Calculated properties

c-elemental silicon, platinum substitutional neighboring a tellurium substitutional, charge 0, atom: Te with 1 Pt at 2.57 Å and 3 Si at 2.57 Å, part of the defect
functional: PBEsol ΔSCF on r2SCAN geometries
remark: such values missed their lab check, which had only other elements; the ground state's spin is unsure; one k-point can split like atoms by about 0.3 eV
core-level Te 3d binding-energy shift (relative to Te on Si's site at charge +2): -1.03 eV